{"compound": "gas-phase reaction HfCp2Cl2 + cyclo[NHSiH2NHSiH2] → Hf(cyclo[NSiH2NHSiH2])Cp2Cl + HCl", "system": "second reactant: a molecular model of a silazane ring of two Si; surface modeled: silicon nitride", "method": "transition-state theory with Eckart tunneling on PW6B95-D3(BJ)//ωB97X-D3(BJ)", "remark": "not checked against measurements; a structure keeps a stray imaginary mode", "log10(k_∞/cm³ molecule⁻¹ s⁻¹) at 100 °C": -20.3, "log10(k_∞/cm³ molecule⁻¹ s⁻¹) at 200 °C": -19.0, "log10(k_∞/cm³ molecule⁻¹ s⁻¹) at 300 °C": -18.4, "log10(k_∞/cm³ molecule⁻¹ s⁻¹) at 400 °C": -18.0}
{"compound": "gas-phase protolysis Ru(C2H5)Cp(CO)2 + HCl → RuCpCl(CO)2 + C2H6", "method": "transition-state theory with Eckart tunneling on PW6B95-D3(BJ)//ωB97X-D3(BJ)", "remark": "the same calculation in ωB97M-V missed its lab check on rates; one step's saddle wasn't found in DFT", "log10(k_∞/cm³ molecule⁻¹ s⁻¹) at 100 °C": -24.7, "log10(k_∞/cm³ molecule⁻¹ s⁻¹) at 200 °C": -22.3, "log10(k_∞/cm³ molecule⁻¹ s⁻¹) at 300 °C": -20.8, "log10(k_∞/cm³ molecule⁻¹ s⁻¹) at 400 °C": -19.6}
{"compound": "the gas-phase reaction RuO4 + SiH3OH → RuO3(OSiH3)(OH)", "system": "second reactant: a molecular model of a lone silanol, in its smallest model; surface modeled: silica", "method": "transition-state theory with Eckart tunneling on PW6B95-D3(BJ)//ωB97X-D3(BJ)", "remark": "not checked against measurements", "log10(k_∞/cm³ molecule⁻¹ s⁻¹) at 100 °C": -30.2, "log10(k_∞/cm³ molecule⁻¹ s⁻¹) at 200 °C": -26.8, "log10(k_∞/cm³ molecule⁻¹ s⁻¹) at 300 °C": -24.5, "log10(k_∞/cm³ molecule⁻¹ s⁻¹) at 400 °C": -22.9}
{"compound": "the gas-phase reaction Ru(C6H6) + Si(NH2)4 → RuH(NHSi(NH2)3)(C6H6)", "system": "second reactant: a molecular model of an amino group; surface modeled: silicon nitride", "method": "transition-state theory with Eckart tunneling on r²SCAN-D4//ωB97X-D3(BJ) (ωB97X-V for some structures)", "remark": "not checked against measurements; in ωB97M-V at 300 °C it's limited by collisions, so only an upper bound; another of the model's groups binds in the highest saddle, which may lie too low; needs a change of spin, so may be far slower; overstated, as the saddle lies below the reactants", "log10(k_∞/cm³ molecule⁻¹ s⁻¹) at 100 °C on the singlet surface": -9.5, "log10(k_∞/cm³ molecule⁻¹ s⁻¹) at 200 °C on the singlet surface": -9.5, "log10(k_∞/cm³ molecule⁻¹ s⁻¹) at 300 °C on the singlet surface": -9.5, "log10(k_∞/cm³ molecule⁻¹ s⁻¹) at 400 °C on the singlet surface": -9.4}
{"compound": "reaction of Al(CH3)2Cl with N2H4 to form Al(NH2NH)(CH3)Cl and CH4 in the gas phase", "method": "transition-state theory with Eckart tunneling on PBE0-D3(BJ)//ωB97X-D3(BJ)", "remark": "the same calculation in ωB97M-V missed its lab check on rates", "log10(k_∞/cm³ molecule⁻¹ s⁻¹) at 100 °C": -15.4, "log10(k_∞/cm³ molecule⁻¹ s⁻¹) at 200 °C": -15.2, "log10(k_∞/cm³ molecule⁻¹ s⁻¹) at 300 °C": -15.0, "log10(k_∞/cm³ molecule⁻¹ s⁻¹) at 400 °C": -14.8}
{"compound": "protonolysis reaction Zn(C2H5)2 + HN(CH3)2 → Zn(N(CH3)2)(C2H5) + C2H6 in the gas phase", "method": "transition-state theory with Eckart tunneling on ωB97M-V//ωB97X-D3(BJ)", "remark": "this method missed its lab check on rates", "log10(k_∞/cm³ molecule⁻¹ s⁻¹) at 100 °C": -27.2, "log10(k_∞/cm³ molecule⁻¹ s⁻¹) at 200 °C": -24.7, "log10(k_∞/cm³ molecule⁻¹ s⁻¹) at 300 °C": -23.0, "log10(k_∞/cm³ molecule⁻¹ s⁻¹) at 400 °C": -21.8}
{"compound": "the gas-phase abstraction Al(CH3)3 + H → Al(CH2)(CH3)2 + H2", "method": "transition-state theory with Eckart tunneling on ωB97M-V//ωB97X-D3(BJ)", "log10(k_∞/cm³ molecule⁻¹ s⁻¹) at 100 °C": -14.0, "log10(k_∞/cm³ molecule⁻¹ s⁻¹) at 200 °C": -13.2, "log10(k_∞/cm³ molecule⁻¹ s⁻¹) at 300 °C": -12.6, "log10(k_∞/cm³ molecule⁻¹ s⁻¹) at 400 °C": -12.2}
{"compound": "the gas-phase silylation Rh(acac)(cod) + Si2H6 → Rh(SiH3)(cod) + SiH3OC(CH3)(CHC(CH3)(O))", "system": "acac: acetylacetonate, cod: 1,5-cyclooctadiene", "method": "transition-state theory with Eckart tunneling on PW6B95-D3(BJ)//ωB97X-D3(BJ)", "remark": "not checked against measurements; a far lower saddle may exist", "log10(k_∞/cm³ molecule⁻¹ s⁻¹) at 100 °C": -21.2, "log10(k_∞/cm³ molecule⁻¹ s⁻¹) at 200 °C": -19.8, "log10(k_∞/cm³ molecule⁻¹ s⁻¹) at 300 °C": -19.0, "log10(k_∞/cm³ molecule⁻¹ s⁻¹) at 400 °C": -18.4}
{"compound": "gas-phase formation of SiClF3 and AlCl2F from SiF4 and AlCl3 via ligand exchange", "method": "transition-state theory with Eckart tunneling on PW6B95-D3(BJ)//ωB97X-D3(BJ)", "remark": "not checked against measurements", "log10(k_∞/cm³ molecule⁻¹ s⁻¹) at 100 °C": -17.3, "log10(k_∞/cm³ molecule⁻¹ s⁻¹) at 200 °C": -16.6, "log10(k_∞/cm³ molecule⁻¹ s⁻¹) at 300 °C": -16.2, "log10(k_∞/cm³ molecule⁻¹ s⁻¹) at 400 °C": -15.8}
{"compound": "gas-phase silylation reaction Pt(CH2CHCH2)2 + Si2H6 → Pt(CH2CHCH2)(SiH3) + SiH3CH2CHCH2", "method": "transition-state theory with Eckart tunneling on PW6B95-D3(BJ)//ωB97X-D3(BJ)", "remark": "not checked against measurements; the pair may be trapped as a complex", "log10(k_∞/cm³ molecule⁻¹ s⁻¹) at 100 °C": -20.7, "log10(k_∞/cm³ molecule⁻¹ s⁻¹) at 200 °C": -19.4, "log10(k_∞/cm³ molecule⁻¹ s⁻¹) at 300 °C": -18.6, "log10(k_∞/cm³ molecule⁻¹ s⁻¹) at 400 °C": -18.0}
{"compound": "the gas-phase reaction MoO2Br2 + HOSiH2OSiH2OH → MoO(OSiH2OSiH2OH)(OH)Br2", "system": "second reactant: a molecular model of a pair of neighbouring silanols; surface modeled: silica", "method": "transition-state theory with Eckart tunneling on ωB97M-V//ωB97X-D3(BJ)", "remark": "not checked against measurements; a proton relay through the neighboring OH wasn't searched, and can be far lower; another of the model's groups binds in the highest saddle, which may lie too low", "log10(k_∞/cm³ molecule⁻¹ s⁻¹) at 100 °C": -22.2, "log10(k_∞/cm³ molecule⁻¹ s⁻¹) at 200 °C": -21.1, "log10(k_∞/cm³ molecule⁻¹ s⁻¹) at 300 °C": -20.4, "log10(k_∞/cm³ molecule⁻¹ s⁻¹) at 400 °C": -19.8}
{"compound": "gas-phase formation of MoClF4 and SiH2ClF from MoF5 and SiH2Cl2 via ligand exchange", "method": "transition-state theory with Eckart tunneling on r²SCAN-D4//ωB97X-D3(BJ)", "remark": "not checked against measurements", "log10(k_∞/cm³ molecule⁻¹ s⁻¹) at 100 °C": -16.9, "log10(k_∞/cm³ molecule⁻¹ s⁻¹) at 200 °C": -16.5, "log10(k_∞/cm³ molecule⁻¹ s⁻¹) at 300 °C": -16.3, "log10(k_∞/cm³ molecule⁻¹ s⁻¹) at 400 °C": -16.0}
{"compound": "gas-phase silylation Ir(Me-amd)(CO)2 + SiH4 → Ir(SiH3)(CO)2 + HMe-amd", "system": "HMe-amd: N,N'-dimethylacetamidine, Me-amd: N,N'-dimethylacetamidinate", "method": "transition-state theory with Eckart tunneling on r²SCAN-D4//ωB97X-D3(BJ)", "remark": "not checked against measurements", "log10(k_∞/cm³ molecule⁻¹ s⁻¹) at 100 °C": -23.1, "log10(k_∞/cm³ molecule⁻¹ s⁻¹) at 200 °C": -19.6, "log10(k_∞/cm³ molecule⁻¹ s⁻¹) at 300 °C": -17.8, "log10(k_∞/cm³ molecule⁻¹ s⁻¹) at 400 °C": -17.1}
{"compound": "reaction of SiHCl3 with HN(CH3)2 to form SiHCl2N(CH3)2 and HCl in the gas phase", "method": "transition-state theory with Eckart tunneling on r²SCAN-D4//ωB97X-D3(BJ)", "remark": "the same calculation in ωB97M-V missed its lab check on rates", "log10(k_∞/cm³ molecule⁻¹ s⁻¹) at 100 °C": -16.4, "log10(k_∞/cm³ molecule⁻¹ s⁻¹) at 200 °C": -16.0, "log10(k_∞/cm³ molecule⁻¹ s⁻¹) at 300 °C": -15.8, "log10(k_∞/cm³ molecule⁻¹ s⁻¹) at 400 °C": -15.6}
{"compound": "gas-phase formation of MoH(O)Cl2 and SiH3SiH2Cl from MoOCl3 and Si2H6 via ligand exchange", "method": "transition-state theory with Eckart tunneling on CCSD(T)//ωB97X-D3(BJ)", "remark": "not checked against measurements; its basis overbinds saddles with such heavy atoms, so the barrier is probably too low", "log10(k_∞/cm³ molecule⁻¹ s⁻¹) at 100 °C": -22.9, "log10(k_∞/cm³ molecule⁻¹ s⁻¹) at 200 °C": -21.2, "log10(k_∞/cm³ molecule⁻¹ s⁻¹) at 300 °C": -20.1, "log10(k_∞/cm³ molecule⁻¹ s⁻¹) at 400 °C": -19.3}
{"compound": "reaction of SiH(CH3)3 with HCl to form SiHCl(CH3)2 and CH4 in the gas phase", "method": "transition-state theory with Eckart tunneling on PBE0-D3(BJ)//ωB97X-D3(BJ)", "remark": "the same calculation in ωB97M-V missed its lab check on rates", "log10(k_∞/cm³ molecule⁻¹ s⁻¹) at 100 °C": -32.2, "log10(k_∞/cm³ molecule⁻¹ s⁻¹) at 200 °C": -28.1, "log10(k_∞/cm³ molecule⁻¹ s⁻¹) at 300 °C": -25.5, "log10(k_∞/cm³ molecule⁻¹ s⁻¹) at 400 °C": -23.6}